1. Si3N4(0001) (β phase) covered by NH2 at 6.0 per nm² and NH at 6.0 per nm², etch step (*N)2(*NH)Si(NH2) + HBr(g) → (*N)2(*NH)SiBr + NH3(g) (HBr replacing NH2), 1.50 nm² cell: r²SCAN+rVV10 (remark: the saddle covers only a later part of the step) ZPE correction to the activation energy (from the start of the reaction path) -0.01 eV, zero-point correction to the apparent activation barrier, measured from the separated reactants 0.16 eV
2. 2×1-reconstructed Si(001), otherwise H-terminated, reaction AsH2* + H* → AsH* + H2(g) (elimination from an adsorbed fragment; the group's H leaves with the other site's H) at neighbouring atoms of two dimers in one row (Si-AsH2 and Si-H), 2.36 nm² cell: r²SCAN+rVV10 (remark: its electronic state is in doubt; the saddle may be that of another motion) zero-point correction to the activation barrier -0.09 eV
3. clean (101) surface of anatase TiO2, etch step CH3Cl(g) → CH3 (on 1 O) + Cl (on 1 Ti) (CH3Cl breaking its C-Cl bond), 1.16 nm² cell: r²SCAN+rVV10 change in zero-point energy from the adsorbed state to the transition state -0.02 eV, zero-point correction to the apparent activation barrier, measured from the separated reactants 0.02 eV, change in zero-point energy on adsorption, before reaction 0.04 eV, ZPE correction to the reaction energy (separated reactants → product) 0.05 eV
4. In2O3(111) (bixbyite, Ia-3, fluorinated surface, 3.4 F/nm²), ligand transfer F* + Sn(acac)2 → acac* + SnF(acac), which hands acac to a top In atom (originally bonded to 3 O and 3 F), 1.78 nm² cell: r²SCAN+rVV10 change in zero-point energy from the adsorbed state to the transition state -0.02 eV, zero-point correction to the apparent activation barrier, measured from the separated reactants -0.01 eV, change in zero-point energy on adsorption, before reaction 0.01 eV
5. (01-12) InF3 surface, ligand transfer F* + Hacac → acac* + HF, which hands acac to a top In atom (originally bonded to 6 F), 1.17 nm² cell: r²SCAN+rVV10 change in zero-point energy from the adsorbed state to the transition state -0.01 eV, zero-point correction to the apparent activation barrier, measured from the separated reactants -0.04 eV, change in zero-point energy on adsorption, before reaction -0.04 eV
6. hydroxylated monoclinic HfO2(-111), with 2.3 terminal OH, 2.3 bridging OH and 2.3 H2O per nm², reaction O-H* + SiMe3(NMe2) → O-SiMe3* + HNMe2 (first ligand exchange), 1.31 nm² cell: r²SCAN+rVV10 ΔZPE‡ relative to the adsorbed pre-reaction complex 0.02 eV, zero-point energy of the transition state relative to that of the isolated reactants 0.02 eV, ΔZPE_ads (pre-reaction state) 0.00 eV, zero-point energy correction to the reaction energy (separated reactants to separated products) 0.01 eV
7. clean GaAs(110), reaction Zn (adatom) + Ga (top layer) → Zn (top layer) + Ga (adatom) (an adatom's exchange into the top layer), 1.35 nm² cell: r²SCAN+rVV10 zero-point correction to the activation barrier -0.01 eV, change in zero-point energy on reaction -0.01 eV
8. fluorinated α-Al2O3(0001) with 15.3 F/nm², ligand transfer F* + AlCl(CH3)2 → Cl* + AlF(CH3)2, which hands Cl to a top Al atom (originally bonded to 3 O and 3 F), 1.37 nm² cell: r²SCAN+rVV10 change in zero-point energy from the adsorbed state to the transition state 0.00 eV, zero-point correction to the apparent activation barrier, measured from the separated reactants 0.03 eV, change in zero-point energy on adsorption, before reaction 0.03 eV
9. Si0.25Ge0.75(001)-(2×1):H, with the reaction site excluded from the H coverage, reaction Cl* + H* → HCl(g) (recombinative desorption) at the two atoms of one dimer (Si-Cl and Si-H), 2.51 nm² cell: r²SCAN+rVV10 (remark: one random arrangement of the alloy) zero-point correction to the activation barrier -0.05 eV, change in the reaction energy on including ZPE, with the products fully separated -0.08 eV
10. α-cristobalite SiO2(101) with 4.9 single silanols per nm², reaction O-TaCl4* + Si2H6 → O-TaHCl3* + SiH2(SiH3)Cl (ligand swap with a co-reactant; following O-H* + TaCl5 → O-TaCl4* + HCl; the grafted Ta is bonded to one O and one OH of the surface), 1.63 nm² cell: r²SCAN+rVV10 ΔE_ZPE of the intrinsic activation barrier (adsorbed state → TS) 0.00 eV, ΔZPE of the transition state relative to the separated reactants 0.03 eV, zero-point vibrational contribution to ΔE_ads in the pre-reaction state 0.03 eV, zero-point energy correction to the reaction energy from the separated reactants to the separated products -0.01 eV
11. W(110) with 0.9 F per nm² on its terrace, etch step *WF4 + *F → WF5(g) (the W is an adatom, and takes F from the terrace), 1.13 nm² cell: r²SCAN+rVV10 zero-point correction to the activation barrier 0.01 eV
12. (111) surface of platinum carrying 0.9 Cl per nm² on the terrace, etch step *PtCl3 + *Cl → PtCl4(g) (the Pt is an adatom, and takes Cl from the terrace), 1.07 nm² cell: r²SCAN+rVV10 (remark: its electronic state is in doubt) zero-point correction to the activation barrier -0.01 eV
13. (010) YF3 surface, ligand transfer F* + SiCl4 → Cl* + SiFCl3, which hands Cl to a top Y atom (originally bonded to 8 F), 1.66 nm² cell: r²SCAN+rVV10 change in zero-point energy from the adsorbed state to the transition state 0.00 eV, zero-point correction to the apparent activation barrier, measured from the separated reactants 0.02 eV, change in zero-point energy on adsorption, before reaction 0.02 eV, zero-point energy correction to the reaction energy, from separated reactants to separated products 0.01 eV
14. Ge(100)-(2×1), with one OH and one H on each dimer, and every OH on the same side of the row, reaction O-H* + SiH2(NEt2)2 → O-SiH2(NEt2)* + HNEt2 (first ligand exchange), 1.28 nm² cell: r²SCAN+rVV10 (remark: crowded by its periodic images) ΔE_ZPE of the intrinsic activation barrier (adsorbed state → TS) 0.01 eV, ΔZPE of the transition state relative to the separated reactants 0.04 eV
15. Si0.5Ge0.5(100)(2×1) with one Cl per dimer atom, etch step Cl2(g) → Cl (held as an anion, near the surface but with no covalent bond to it) + Cl (on the site's own Ge and its neighbour Si), with the surface's Ge-Si (the named bond) parted (the first reaction of Cl2 near the Ge-Si dimer bond of (*Si)2(*SiCl)GeCl), at a site where one Si atom starts bonded to Cl at 2.04, Ge at 2.38, Ge at 2.39, Ge at 2.46 Å, 1.22 nm² cell: r²SCAN+rVV10 (remark: one random arrangement of the alloy) change in zero-point energy from the adsorbed state to the transition state -0.01 eV, zero-point correction to the apparent activation barrier, measured from the separated reactants 0.00 eV, change in zero-point energy on adsorption, before reaction 0.01 eV, ZPE correction to the reaction energy (separated reactants → product) 0.03 eV
16. adsorbate-free GaAs(110), etch step (*AsF)(*F)GaF2 → the surface without it + GaF3(g) (GaF3 leaving; once the site has reacted with 3 F2), 1.35 nm² cell: r²SCAN+rVV10 (remark: the saddle covers only part of the step) zero-point correction to the activation barrier -0.01 eV
17. strained Si(001)-2x1:Cl (+1.5% in-plane, negative for compression), reaction C (second layer) + Si (top layer) → C (top layer) + Si (second layer) (direct exchange between the top two layers; the two bonded atoms swap places directly, with no adatom or vacancy to help), 2.44 nm² cell: r²SCAN+rVV10 zero-point correction to the activation barrier -0.02 eV, change in zero-point energy on reaction 0.00 eV
18. (111) surface of rhodium carrying 1.0 Cl per nm² on the terrace, etch step *RhCl2 + *Cl → RhCl3(g) (the Rh is an adatom, and takes Cl from the terrace), 0.99 nm² cell: r²SCAN+rVV10 (remark: r2SCAN+rVV10's magnetism here may be an artefact) zero-point correction to the activation barrier -0.01 eV
19. Si(001)-2×1 with H background coverage around the reaction site and one Sb atom just beneath that site, reaction Si2H6(g) → SiH3* + SiH3* (dissociative adsorption) at the two atoms of one dimer (bare Si and bare Si), 2.36 nm² cell: r²SCAN+rVV10 ΔE_ZPE of the intrinsic activation barrier (adsorbed state → TS) -0.05 eV, ΔZPE of the transition state relative to the separated reactants -0.02 eV, zero-point vibrational contribution to ΔE_ads in the pre-reaction state 0.03 eV, ZPE correction to the reaction energy, separated reactants → product 0.04 eV
20. adsorbate-free amorphous InGaZnO4, etch step CH3Cl(g) → CH3 (on 1 O) + Cl (on 2 Zn) (CH3Cl breaking its C-Cl bond), 1.16 nm² cell: r²SCAN+rVV10 (remark: one patch of a glass that a learned potential made) change in zero-point energy from the adsorbed state to the transition state -0.01 eV, zero-point correction to the apparent activation barrier, measured from the separated reactants 0.02 eV, change in zero-point energy on adsorption, before reaction 0.03 eV, ZPE correction to the reaction energy (separated reactants → product) 0.08 eV
21. clean GaSb (110), reaction Al (adatom) + Ga (top layer) → Al (top layer) + Ga (adatom) (an adatom's exchange into the top layer), 1.58 nm² cell: r²SCAN+rVV10 (remark: its electronic state is in doubt) zero-point correction to the activation barrier -0.01 eV
22. clean ruthenium (0001) surface, reaction H2 → H* + H* (dissociative adsorption), 1.01 nm² cell: r²SCAN+rVV10 ΔE_ZPE of the intrinsic activation barrier (adsorbed state → TS) -0.07 eV, ΔZPE of the transition state relative to the separated reactants 0.01 eV, zero-point vibrational contribution to ΔE_ads in the pre-reaction state 0.08 eV, ZPE correction to the reaction energy, separated reactants → product 0.05 eV
23. bare IrO2(110), etch step CF4(g) → CF3 (on 1 Ir and 1 O) + F (on 1 Ir) (CF4 breaking its C-F bond), 1.20 nm² cell: r²SCAN+rVV10 (remark: a structure isn't fully relaxed) change in zero-point energy from the adsorbed state to the transition state -0.04 eV, zero-point correction to the apparent activation barrier, measured from the separated reactants -0.01 eV
24. clean Si0.75Ge0.25(001) 2x1, reaction SiH2Cl2(g) → SiHCl2* + H* (dissociative adsorption) at the two atoms of one dimer (bare Si and bare Si), 2.41 nm² cell: r²SCAN+rVV10 (remark: one random arrangement of the alloy) ΔE_ZPE of the intrinsic activation barrier (adsorbed state → TS) -0.02 eV, ΔZPE of the transition state relative to the separated reactants -0.01 eV, zero-point vibrational contribution to ΔE_ads in the pre-reaction state 0.01 eV, ZPE correction to the reaction energy, separated reactants → product 0.02 eV
25. α-AlF3(01-12) at its sixfold site, ligand transfer F* + HCl → Cl* + HF, which hands Cl to a top Al atom (originally bonded to 6 F), 1.92 nm² cell: r²SCAN+rVV10 (remark: the saddle may be that of another motion) change in zero-point energy from the adsorbed state to the transition state -0.04 eV, zero-point correction to the apparent activation barrier, measured from the separated reactants 0.03 eV
26. unpassivated, adsorbate-free Si(001) surface, 2×1, reaction SiH3CH3(g) → SiH2CH3* + H* (dissociative adsorption; SiH2CH3 goes to the Sn atom and H to the Si atom) at the two atoms of one dimer (bare Si and bare Sn), 2.36 nm² cell: r²SCAN+rVV10 (remark: the saddle covers only part of the step) ΔE_ZPE of the intrinsic activation barrier (adsorbed state → TS) -0.04 eV, ΔZPE of the transition state relative to the separated reactants -0.01 eV
27. clean GaP(110), reaction Si (adatom) + Ga (top layer) → Si (top layer) + Ga (adatom) (an adatom's exchange into the top layer), 1.25 nm² cell: r²SCAN+rVV10 zero-point correction to the activation barrier -0.02 eV, change in zero-point energy on reaction 0.01 eV
28. clean GaN (11-20), reaction SiH4(g) → SiH3* + H* (dissociative adsorption; SiH3 goes to the N atom and H to the Ga atom) at two bonded surface atoms (bare Ga and bare N), 1.14 nm² cell: r²SCAN+rVV10 ΔE_ZPE of the intrinsic activation barrier (adsorbed state → TS) -0.02 eV, ΔZPE of the transition state relative to the separated reactants 0.03 eV, zero-point vibrational contribution to ΔE_ads in the pre-reaction state 0.05 eV, ZPE correction to the reaction energy, separated reactants → product 0.06 eV
29. clean Al0.5Ga0.5As (110), reaction PH3(g) → PH2* + H* (dissociative adsorption; PH2 goes to the Ga atom and H to the As atom) at two bonded surface atoms (bare Ga and bare As), 1.36 nm² cell: r²SCAN+rVV10 (remark: one random arrangement of the alloy) ΔE_ZPE of the intrinsic activation barrier (adsorbed state → TS) -0.11 eV, ΔZPE of the transition state relative to the separated reactants -0.04 eV, zero-point vibrational contribution to ΔE_ads in the pre-reaction state 0.08 eV, ZPE correction to the reaction energy, separated reactants → product 0.03 eV